PBE0@PBE run on Al3AsSb2(010) (space group Imm2), 12.7 Å slab finished: calculated band gap = 1.81 eV
PBE+D3(BJ) run on Se10Sn3Zr2 (space group C2/m) finished: calculated band gap = 0.00 eV
LDA run on ClFe2P (space group P4mm), 2D form, layer count 2 (remark: doubtful) finished: calculated band gap = 0.00 eV
AM05 run on Al7Cu (space group Cmmm) finished: calculated band gap = 0.00 eV
PBEsol run on ordered Mg0.5Zn0.5Se, thin (11-20)-oriented layer, approx. thickness 8 Å, Te instead of the outermost Se finished: calculated band gap = 2.34 eV
HSE06@PBE run on CdSb-type zinc monoantimonide finished: calculated band gap = 0.50 eV; vs experiment: band gap 0.56 eV (orthorhombic, 0 K)
AM05 run on ilmenite-type lithium tantalate(11-20), 10.5 Å slab finished: calculated band gap = 4.10 eV; vs experiment: bulk LiTaO3 (R3c): band gap 4.6 eV
HSE06 run on cadmium telluride(110), 9.3 Å slab finished: calculated band gap = 2.27 eV; vs experiment: bulk CdTe (cubic, F-43m): band gap 1.45 eV